* CoAg2Cu3 (space group P3m1): PBEsol+DMFT largest lasting moment of a d shell in the paramagnet 1.422 μB, largest instantaneous moment of a d shell 1.790 μB, mass enhancement of the quasiparticles 3.880
* Ti2CoCu (space group I4/mmm): LDA (VWN) calculated band gap 0.00 eV
* ZrV2N (space group Cmmm): HSE03 calculated band gap 0.00 eV
* Zr3NbIn2C2 (space group P3m1): HSE12 calculated band gap 0.00 eV